compound  case  theory  remark  lowest stable charge state [e]
tetragonal barium titanate  Ca_Ba  r2SCAN with HSE06 band edges  the perfect host is probably unstable at 0 K  0.00